{"compound": "a-InGaZnO4 (cooling rate 3 K/ps)", "system": "In atom (bonded to 6 O; 2.85 Å from the defect) at interstitial H (charge -1; as a hydroxyl; nearest metals Ga at 2.3 Å, Ga at 2.5 Å, In at 2.7 Å, In at 2.9 Å and Ga at 2.9 Å)", "method": "DFT (r2SCAN)", "remark": "not checked against measurements; a learned potential made the glass; it may ionize in a larger cell; metals trap two of the electrons, and in HSE06 such forms are almost never as stable as charge +1; includes a lasting rearrangement of the glass; without the cell's charged background, about 0.2 eV higher per unit of positive charge; with the core hole its sign may differ", "In 1s binding energy shift without final-state effects, relative to the In average in the defect-free film [eV]": 0.04, "In 1s BE shift (initial state only, same atom, defective minus pristine) [eV]": 0.10}